Computed values

Formula	Symmetry	Case	Theory	Remark	∫(ρ↑ − ρ↓) dV over the atom's Voronoi cell [electrons]	s-orbital spin population in the atom's PAW sphere [electrons]	Spin-up minus spin-down p occupation in the atom's PAW sphere [electrons]	d-orbital spin population in the atom's PAW sphere [electrons]
diamond cubic Si	Fd-3m	Ge on Si's site next to a vacancy of Si, charge +1, spin 1/2, about Cs symmetry, nucleus: Si with 4 Si at 2.35 to 2.36 Å, 3.84 Å from the atom with the most spin	HSE06	sensitive to the k-mesh	0.037	0.003	0.014	0.001